Simulation summary

Q: What does vdW-DF-cx give for the (112̄0) trigonal SnGeSi surface (P3m1, No. 156) (8.3 Å thick hydrogen-passivated film)?
A: The calculated minimum vertical band gap is 1.242 eV.

Q: What does GGA-PBE give for the (010) surface of Nb2AsP (Imm2) (6.8 Å film)?
A: The DOS near EF (about ±0.2 eV) is 0.633 states/eV per atom.

Task: estimate the r²SCAN result for Na substituting for Hf in HfZrC (Pmn21) (1 in 8).
Answer: lattice constant a 3.385 Å, length of lattice vector b 5.470 Å, cell parameter along the c axis 5.483 Å, mean dopant-site bond length (CN = 3) 2.438 Å and relative change in mean atomic volume 0.816 %

Q: What does GGA-PBE give for neutral N in an interstitial position (Nᵢ) in tetragonal Ba₅Si₃ (P4/ncc, No. 130) (32-atom simulation cell) (remark: doubtful: the average over energy may be far from the value at the Fermi level itself, and can even change the other way)?
A: The DOS near EF (about ±0.4 eV) is 0.545 states/eV per atom.

Q: What does GGA-PBEsol give for monoclinic Al₇Ga₂P₃As₆ (Cm, No. 8)?
A: The calculated electronic band gap is 1.29 eV.

Q: What does LDA give for rhombohedral LaYGeI₂ (R3m, No. 160)?
A: The ΔEf is -1.50 eV/atom.

Q: What does LDA give for Bi substituting for Ti in layered LiTiO2 (R-3m) (25% Bi)?
A: The DOS near EF (about ±0.4 eV) is 0.476 states/eV per atom.

Task: estimate the GGA-PBE result for monoclinic YSc₄AlInN₇ (Cm, No. 8) (remark: doubtful: it includes the strain energy of another functional's geometry).
Answer: ΔE_mix vs. Cm YSc₄In₂N₇ and Cm YSc₄Al₂N₇ 10.55 meV per atom